Computed values

formula	symmetry	system	method	remark	surface energy [J/m²]
Si5CGe4	R3m	(11-20) surface, 7.5 Å film	PET-OMAD-S (machine-learned potential)	-	0.93
Ba2PbAs2	Cmc21	(100) surface, 8.9 Å film	PBEsol+D3	doubtful: it includes the strain energy of another functional's geometry	0.69